| Compound | Symmetry | Functional | Remark | Energy of mixing from W2S3Se and W2S3Te in the Pm structure [meV/atom] |
|---|---|---|---|---|
| monoclinic ordered WS1.5Te0.25Se0.25 | Cm | r²SCAN+rVV10 | doubtful: it includes the strain energy of another functional's geometry | 0.641 |